| crystal | symmetry | system | method | remark | fault energy per unit area [mJ/m²] | unrelaxed fault energy [mJ/m²] |
|---|---|---|---|---|---|---|
| cadmium(II) selenide | F-43m | coherent twin boundary with (111) as the twin plane, twin related by rotation about the plane normal, not by reflection | r2SCAN meta-GGA | not checked against measurements | -0.6 | -0.6 |